Simulation summary

## m-ZrO2, zirconium-site vacancy paired with an interstitial hydrogen atom (V_Zr–H_i), charge -3, C1 symmetry, local vibrational mode: the 2nd highest of 2, a bend or wag of H across its bond to O
r2SCAN results
remark: the structure may be metastable in r2SCAN
ν_harm: 968 cm^-1
harmonic vibrational frequency with ¹⁸O substituted for ¹⁶O at an O site 0.98 Å from the defect H atom: 965 cm^-1

## AlN(10-10), with one NH2 on each top Al and one H on each top N, band of the rock of CH3 bonded to Si (the highest in wavenumber of 3 such; 3 modes per cell) at the reacting site after the step N-H* + SiMe3(NMe2) → N-SiMe3* + HNMe2, 0.9 nm² cell
PBEsol results
remark: the product may have lower forms
intensity-weighted centroid of the harmonic frequencies: 808 cm^-1

## clean, 2×1-reconstructed (001) face of silicon, band of the rock of GeH3 bonded to Ge (2 modes per cell) at the reacting site after the step GeH4(g) → GeH3* + H* (at neighbouring atoms of two dimers in one row (bare Si and bare Ge)), slab model with a cell area of 2.4 nm²
r2SCAN+rVV10 results
remark: the product may have lower forms
intensity-weighted centroid of the harmonic frequencies: 454 cm^-1
harmonic freq. (deuterated, H → D): 333 cm^-1

## α-quartz SiO2 [P3221], carbon-on-silicon substitution paired with a magnesium-on-silicon substitution (C_Si–Mg_Si), charge -2, C1 symmetry, local vibrational mode: the 2nd highest of 4, mostly of atoms other than the defect's C, in a phonon gap
PBEsol at r2SCAN's lattice results
remark: its lab check passed, but had no case like this
ν_harm: 956 cm^-1

## β-Si3N4 [P63/m], C on Si's site next to Mg on Si's site, charge -1, C1 symmetry, local vibrational mode: the 2nd highest of 3 found about its light atoms
PBEsol at r2SCAN's lattice results
remark: further local modes may be missing
ν_harm: 1215 cm^-1

## hydroxylated monoclinic HfO2(-111), with 2.3 terminal OH and 2.3 bridging OH per nm², band of the O-H stretch of hydrogen-bonded OH bonded to two Hf (one mode per cell) at the reacting site before the step OH* + CF3COOH → O2CCF3* + H2O, 1.3 nm² cell
PBEsol results
remark: such values missed their lab check in r2SCAN+rVV10
ν̃_harm: 2687 cm^-1

## ordered Hf0.5Zr0.5O2 [Pc], fluorine-on-oxygen substitution paired with a nitrogen-on-oxygen substitution (F_O–N_O), polar orthorhombic phase, Hf and Zr in alternate (001) planes, charge +2, at a 3-fold site of O, C1 symmetry, local vibrational mode: the only one
PBEsol at r2SCAN's lattice results
remark: its lab check passed, but had no case like this; the structure may be metastable in r2SCAN; may lie within the host's longitudinal optical band
ν_harm: 803 cm^-1

## alpha-Al2O3 [R-3c], C on Al's site next to N on O's site, charge -2, C1 symmetry, local vibrational mode: the only one, mainly a stretch of C-N
r2SCAN results
remark: its lab check passed, but had no case like this
ν_harm: 1780 cm^-1
ν̃_harm (¹⁴N → ¹⁵N at the defect's N): 1751 cm^-1
ω_harm (¹²C → ¹³C at the defect's C): 1746 cm^-1

## bare Ru(0001), band of the rock of CH3 bonded to Ru and Si (mixed with the rock of CH3 bonded to Si; the highest in wavenumber of 3 such; one mode per cell) at the reacting site before the step Cl* + SiMe3* → SiMe3Cl (earlier: SiMe3Cl dissociates at its bond to Cl), 1.0 nm² cell
PBEsol results
remark: such values missed their lab check in r2SCAN+rVV10
ν̃_harm: 797 cm^-1

## Ge(100)-(2×1) with 0.5 ML OH and 0.5 ML H (one of each on every dimer, OH all on one side of the row), band of the antisymmetric C-H stretch of CH2 bonded to C and N (2 modes per cell) at the reacting site after the step O-H* + Hf(NEtMe)4 → O-Hf(NEtMe)3* + HNEtMe, slab model with a cell area of 1.3 nm²
rev-vdW-DF2 results
remark: the product may have lower forms
intensity-weighted centroid of the harmonic frequencies: 2847 cm^-1

## rock-salt MgO, boron-on-magnesium substitution paired with a boron-on-magnesium substitution (B_Mg–B_Mg), charge 0, C2 symmetry, local vibrational mode: the highest of 6, shared by the defect's B and B
PBEsol at r2SCAN's lattice results
remark: its lab check passed, but had no case like this; the structure may be metastable in r2SCAN
ν_harm: 1306 cm^-1

## clean Cu(111), band of the C-C stretch of CH bonded to two C (mixed with the bend of CH bonded to two C; the 3rd highest in wavenumber of 3 such; one mode per cell) at the reacting site after the step aniline → NHPh* + H* (aniline dissociates at a bond to H), slab model with a cell area of 0.9 nm²
PBEsol results
remark: such values missed their lab check in r2SCAN+rVV10; the product may have lower forms
ν̃_harm: 1009 cm^-1